Q: What does DFT (r2SCAN) give for La2MgNi2 in P4/mbm?
A: The spectral width of the hyperbolic regime is 0.00 eV and the average interband contribution to Im(ε) in the 800–2500 nm range is 45.

Task: estimate the DFT (r2SCAN) result for Fe5Co2 in I4/mmm.
Answer: spectral width of the hyperbolic regime 0.00 eV and average interband contribution to Im(ε) in the 800–2500 nm range 29

Task: estimate the DFT (r2SCAN) result for AgZn3 in Imm2.
Answer: spectral width of the hyperbolic regime 0.00 eV and average interband contribution to Im(ε) in the 800–2500 nm range 14

Task: estimate the DFT (r2SCAN) result for Mg6Rh2Ag in P-3m1.
Answer: spectral width of the hyperbolic regime 0.00 eV and average interband contribution to Im(ε) in the 800–2500 nm range 28

Task: estimate the DFT (r2SCAN) result for Sc3RhCu2 in P-3m1.
Answer: spectral width of the hyperbolic regime 0.00 eV and average interband contribution to Im(ε) in the 800–2500 nm range 23

Task: estimate the DFT (r2SCAN) result for YMg2Zn2 in I4/mmm.
Answer: spectral width of the hyperbolic regime 0.00 eV and average interband contribution to Im(ε) in the 800–2500 nm range 22

Task: estimate the DFT (r2SCAN) result for Pd2InGa5 in Immm.
Answer: spectral width of the hyperbolic regime 0.00 eV and average interband contribution to Im(ε) in the 800–2500 nm range 52

Task: estimate the DFT (r2SCAN) result for La3Rh7Sn2 in R-3m.
Answer: spectral width of the hyperbolic regime 0.00 eV and average interband contribution to Im(ε) in the 800–2500 nm range 53

Task: estimate the DFT (r2SCAN) result for CuAl in Pmmn.
Answer: spectral width of the hyperbolic regime 0.00 eV and average interband contribution to Im(ε) in the 800–2500 nm range 45

Task: estimate the DFT (r2SCAN) result for BaRuInGa2 in P4/mmm.
Answer: spectral width of the hyperbolic regime 0.04 eV and average interband contribution to Im(ε) in the 800–2500 nm range 6.9

Task: estimate the DFT (r2SCAN) result for La3Cu4Ga7 in C2/m.
Answer: spectral width of the hyperbolic regime 0.00 eV and average interband contribution to Im(ε) in the 800–2500 nm range 45

Task: estimate the DFT (r2SCAN) result for Li3WRh4 in I4/mmm.
Answer: spectral width of the hyperbolic regime 0.00 eV and average interband contribution to Im(ε) in the 800–2500 nm range 51

Task: estimate the DFT (r2SCAN) result for Y3Mg3CuAgAl in P-6.
Answer: spectral width of the hyperbolic regime 0.00 eV and average interband contribution to Im(ε) in the 800–2500 nm range 37

Q: What does DFT (r2SCAN) give for Ca2MgPt4Sb3 in P-4m2?
A: The spectral width of the hyperbolic regime is 0.00 eV and the average interband contribution to Im(ε) in the 800–2500 nm range is 24.

Q: What does DFT (r2SCAN) give for AgGa6Al12 in R-3?
A: The spectral width of the hyperbolic regime is 0.00 eV and the average interband contribution to Im(ε) in the 800–2500 nm range is 134.

Task: estimate the DFT (r2SCAN) result for TiPd2Zn in Pmmn.
Answer: spectral width of the hyperbolic regime 0.00 eV and average interband contribution to Im(ε) in the 800–2500 nm range 34

Task: estimate the DFT (r2SCAN) result for Ba3Rh4Zn2 in C2/m.
Answer: spectral width of the hyperbolic regime 0.00 eV and average interband contribution to Im(ε) in the 800–2500 nm range 28

Task: estimate the DFT (r2SCAN) result for La2Pd2Ga in C2/m.
Answer: spectral width of the hyperbolic regime 0.00 eV and average interband contribution to Im(ε) in the 800–2500 nm range 46

Q: What does DFT (r2SCAN) give for LaCuGa in Pnma?
A: The spectral width of the hyperbolic regime is 0.00 eV and the average interband contribution to Im(ε) in the 800–2500 nm range is 33.

Task: estimate the DFT (r2SCAN) result for Ba2CaZn in P4/mmm.
Answer: spectral width of the hyperbolic regime 0.00 eV and average interband contribution to Im(ε) in the 800–2500 nm range 27

Q: What does DFT (r2SCAN) give for Ti3MoAu in Cmcm?
A: The spectral width of the hyperbolic regime is 0.00 eV and the average interband contribution to Im(ε) in the 800–2500 nm range is 55.

Q: What does DFT (r2SCAN) give for Fe4Ni3 in P6/mmm?
A: The spectral width of the hyperbolic regime is 0.00 eV and the average interband contribution to Im(ε) in the 800–2500 nm range is 32.

Task: estimate the DFT (r2SCAN) result for Ba2Pt2In3 in C2/m.
Answer: spectral width of the hyperbolic regime 0.00 eV and average interband contribution to Im(ε) in the 800–2500 nm range 28

Task: estimate the DFT (r2SCAN) result for Y3Pd2Au in P4/mmm.
Answer: spectral width of the hyperbolic regime 0.00 eV and average interband contribution to Im(ε) in the 800–2500 nm range 16

Task: estimate the DFT (r2SCAN) result for AgZn8Ga6 in R-3.
Answer: spectral width of the hyperbolic regime 0.00 eV and average interband contribution to Im(ε) in the 800–2500 nm range 115

Task: estimate the DFT (r2SCAN) result for CrPt2Zn in I4/mmm.
Answer: spectral width of the hyperbolic regime 0.00 eV and average interband contribution to Im(ε) in the 800–2500 nm range 33

Task: estimate the DFT (r2SCAN) result for Ni5Cu6Zn in Cmmm.
Answer: spectral width of the hyperbolic regime 0.00 eV and average interband contribution to Im(ε) in the 800–2500 nm range 48

Task: estimate the DFT (r2SCAN) result for Ba2NiPt6Si in R-3m.
Answer: spectral width of the hyperbolic regime 0.00 eV and average interband contribution to Im(ε) in the 800–2500 nm range 27

Task: estimate the r2SCAN+rVV10 result for In2Sn2Bi in P-3m1.
Answer: spectral width of the hyperbolic regime 0.00 eV and average interband contribution to Im(ε) in the 800–2500 nm range 92

Task: estimate the r2SCAN+rVV10 result for Sn6PTe3Se2 in C2/m.
Answer: spectral width of the hyperbolic regime 0.00 eV and average interband contribution to Im(ε) in the 800–2500 nm range 18

Q: What does DFT (r2SCAN) give for Zr6RhIn in R-3?
A: The spectral width of the hyperbolic regime is 0.00 eV and the average interband contribution to Im(ε) in the 800–2500 nm range is 49.

Task: estimate the DFT (r2SCAN) result for TmCd2 in P6/mmm.
Answer: spectral width of the hyperbolic regime 0.00 eV and average interband contribution to Im(ε) in the 800–2500 nm range 17